C dangling bond with three Si neighbors and an added H atom near the polar 4H-SiC/SiO2 interface, 0.9 Å into the 4H-SiC from interface 2, the C face, (000-1), of 4H-SiC against SiO2 | HISS (remark: one site in one model; a lower structure may be missing; the same calculation in HSE06 missed its lab check) | passivation reaction energy (negative if exothermic) exchanging atoms with H2 molecules (Fermi level at mid-gap of 4H-SiC) -2.21 eV
an O vacancy with added 2 H near the interface of amorphous Al2O3 on amorphous InGa3Zn2O8, 0.7 Å into the amorphous Al2O3 from interface 1 | HISS (remark: one site in one model; a lower structure may be missing; the passivant doesn't stay bonded at the defect; includes a wider rearrangement of the stack; an unsure charge correction; not checked against measurements) | passivation reaction energy (negative if exothermic) exchanging atoms with H2 molecules (Fermi level at mid-gap of amorphous InGa3Zn2O8) -4.29 eV
Si(001)/SiO2 interface, Si dangling bond (backed by three Si, a model of the Pb1 centre) with added H near the interface, 0.7 Å into the Si from interface 2 | HSE06 (remark: one site in one model; a lower structure may be missing; this method missed its lab check) | passivation reaction energy (negative if exothermic) exchanging atoms with H2 molecules (Fermi level at mid-gap of Si) -1.22 eV
Hf_In-H complex near the amorphous Al2O3/bixbyite In2O3(001) interface, 3.7 Å into the bixbyite In2O3 from interface 1 | HISS (remark: one site in one model; not checked against measurements) | passivation reaction energy (negative if exothermic) exchanging atoms with H2 molecules (Fermi level at mid-gap of bixbyite In2O3) -1.08 eV
an O vacancy with added H near the interface of amorphous SiO2 on amorphous InGaZnO4 (model 2), 1.2 Å into the amorphous InGaZnO4 from interface 1 | HSE06 (remark: one site in one model; the defect moves or rebonds away from this site; a nearby site is lower; a lower structure may be missing; the passivant doesn't stay bonded at the defect; an unsure charge correction; its depth differs with its charge; not checked against measurements) | passivation reaction energy (negative if exothermic) exchanging atoms with H2 molecules (Fermi level at mid-gap of amorphous InGaZnO4) -2.50 eV
Zn vacancy with added H near the interface of amorphous Al2O3 on amorphous InGaZn4O7, 2.4 Å into the amorphous InGaZn4O7 from interface 1 | HSE06 (remark: one site in one model; includes a wider rearrangement of the stack; not checked against measurements) | passivation reaction energy (negative if exothermic) exchanging atoms with H2 molecules (Fermi level at mid-gap of amorphous InGaZn4O7) -2.27 eV
an O vacancy with added H near the interface of amorphous HfO2 on amorphous In3GaZn2O8, 2.0 Å into the amorphous HfO2 from interface 1 | HSE06 (remark: one site in one model; a lower structure may be missing; the passivant doesn't stay bonded at the defect; its depth differs with its charge; not checked against measurements) | passivation reaction energy (negative if exothermic) exchanging atoms with H2 molecules (Fermi level at mid-gap of amorphous In3GaZn2O8) -1.45 eV
an O vacancy with added 2 H near the interface of amorphous HfO2 on amorphous InGaZnO4, 0.0 Å into the amorphous HfO2 from interface 1 | r²SCAN (remark: one site in one model; includes a wider rearrangement of the stack; a lower structure may be missing; the passivant doesn't stay bonded at the defect; its depth differs with its charge; not checked against measurements) | passivation reaction energy (negative if exothermic) exchanging atoms with H2 molecules (Fermi level at mid-gap of amorphous InGaZnO4) -3.12 eV
an O vacancy with added H near the interface of amorphous HfO2 on amorphous SiO2, 0.3 Å into the amorphous HfO2 from interface 1 | HISS (remark: one site in one model; a lower structure may be missing; not checked against measurements) | passivation reaction energy (negative if exothermic) exchanging atoms with H2 molecules (Fermi level at mid-gap of amorphous HfO2) -0.52 eV
O dangling bond (backed by one Si) with added H near the interface of SiO2 on Si0.75Ge0.25(001) strained to Si, 5.4 Å into the amorphous SiO2 from interface 1 | HISS (remark: one site in one model; a lower structure may be missing; the same calculation in HSE06 missed its lab check) | passivation reaction energy (negative if exothermic) exchanging atoms with H2 molecules (Fermi level at mid-gap of Si0.75Ge0.25) -2.46 eV
H-decorated O vacancy near the interface of amorphous Al2O3 on amorphous InGaZnO4, 5.1 Å into the amorphous Al2O3 from interface 2 | HSE06 (remark: one site in one model; includes a wider rearrangement of the stack; a lower structure may be missing; the passivant doesn't stay bonded at the defect; its depth differs with its charge; not checked against measurements) | passivation reaction energy (negative if exothermic) exchanging atoms with H2 molecules (Fermi level at mid-gap of amorphous InGaZnO4) -1.63 eV
H-decorated O vacancy near the interface of amorphous HfO2 on amorphous InGa3Zn2O8, 0.7 Å into the amorphous InGa3Zn2O8 from interface 1 | r²SCAN (remark: one site in one model; a nearby site is lower; a lower state of another sort isn't counted; a lower structure may be missing; the passivant doesn't stay bonded at the defect; its depth differs with its charge; not checked against measurements) | passivation reaction energy (negative if exothermic) exchanging atoms with H2 molecules (Fermi level at mid-gap of amorphous InGa3Zn2O8) -1.84 eV
O vacancy with added 2 H near the interface of amorphous HfO2 on monolayer WSe2, 2.0 Å into the amorphous HfO2 from interface 1 | r2SCAN+rVV10 (remark: one site in one model; the defect moves or rebonds away from this site; includes a wider rearrangement of the stack; a lower structure may be missing; not checked against measurements) | passivation reaction energy (negative if exothermic) exchanging atoms with H2 molecules (Fermi level at mid-gap of monolayer WSe2) -0.57 eV
a Si dangling bond (backed by two Si and one O) with added H near the interface of HfO2/nitrided SiO2 on Si(001), 0.4 Å into the Si from interface 4, the lower (001) face of Si against SiO2 | HSE06 (remark: one site in one model; a lower structure may be missing; this method missed its lab check) | passivation reaction energy (negative if exothermic) exchanging atoms with H2 molecules (Fermi level at mid-gap of Si) -1.38 eV
As dangling bond (backed by three Ga) with added H near the interface of HfO2 on GaAs(110), 0.9 Å into the GaAs from interface 1, the upper (110) face of GaAs against HfO2 | HSE06 (remark: one site in one model; a lower structure may be missing; not checked against measurements) | passivation reaction energy (negative if exothermic) exchanging atoms with H2 molecules (Fermi level at mid-gap of GaAs) 0.50 eV
O vacancy with added H near the interface of HfO2/SiO2 on Si0.75Ge0.25(001) strained to Si, 0.1 Å into the amorphous SiO2 from interface 1, the upper (001) face of Si0.75Ge0.25 against SiO2 | HISS (remark: one site in one model; not checked against measurements) | passivation reaction energy (negative if exothermic) exchanging atoms with H2 molecules (Fermi level at mid-gap of Si0.75Ge0.25) 0.70 eV
N vacancy with added 2 H near the interface of Si3N4 on Si(001), 0.1 Å into the Si from interface 1 | HISS (remark: one site in one model; not checked against measurements) | passivation reaction energy (negative if exothermic) exchanging atoms with H2 molecules (Fermi level at mid-gap of Si) -1.87 eV
Ga dangling bond (backed by three As) with added H near the interface of Al2O3 on In0.5Ga0.5As(110), 0.8 Å into the In0.5Ga0.5As from interface 2, the lower (110) face of In0.5Ga0.5As against Al2O3 | HISS (remark: one site in one model; a lower structure may be missing; not checked against measurements) | passivation reaction energy (negative if exothermic) exchanging atoms with H2 molecules (Fermi level at mid-gap of In0.5Ga0.5As) 0.15 eV
complex of added H and an N dangling bond (two Si nearest neighbors) in the vicinity of the Si2N2O/Si(001) interface, 3.2 Å into the amorphous Si2N2O from interface 2 | HSE06 (remark: one site in one model; a lower structure may be missing; not checked against measurements) | passivation reaction energy (negative if exothermic) exchanging atoms with H2 molecules (Fermi level at mid-gap of Si) -2.19 eV
Ge dangling-bond site (backing atoms Ge, Ge, O) with incorporated hydrogen in the vicinity of the interface of HfO2 with (001)-oriented Ge, 0.3 Å into the Ge from interface 2, the lower (001) face of Ge against HfO2 | HISS (remark: one site in one model; a lower structure may be missing; not checked against measurements) | passivation reaction energy (negative if exothermic) exchanging atoms with H2 molecules (Fermi level at mid-gap of Ge) -0.71 eV
aluminum substituting for zinc together with added hydrogen near the amorphous HfO2/amorphous InGaZn4O7 interface, 0.1 Å into the amorphous InGaZn4O7 from interface 1 | HSE06 (remark: one site in one model; not checked against measurements) | passivation reaction energy (negative if exothermic) exchanging atoms with H2 molecules (Fermi level at mid-gap of amorphous InGaZn4O7) -1.81 eV
Si on In's site with added H near the interface of amorphous HfO2 on amorphous In2O3, 3.1 Å into the amorphous In2O3 from interface 1 | r²SCAN (remark: one site in one model; includes a wider rearrangement of the stack; not checked against measurements) | passivation reaction energy (negative if exothermic) exchanging atoms with H2 molecules (Fermi level at mid-gap of amorphous In2O3) -1.85 eV
Ge dangling-bond site (backing atoms Ge, Ge, O) with incorporated hydrogen in the vicinity of the interface of SiO2 with (001)-oriented Ge, 0.6 Å into the Ge from interface 1 | HISS (remark: one site in one model; a lower structure may be missing; not checked against measurements) | passivation reaction energy (negative if exothermic) exchanging atoms with H2 molecules (Fermi level at mid-gap of Ge) -0.83 eV
N on Si's site with added H near the interface of pseudomorphic Si0.75Ge0.25 on Si(001), 3.7 Å into the Si from interface 1 | HSE06 (remark: one site in one model; not checked against measurements) | passivation reaction energy (negative if exothermic) exchanging atoms with H2 molecules (Fermi level at mid-gap of Si0.75Ge0.25) -0.67 eV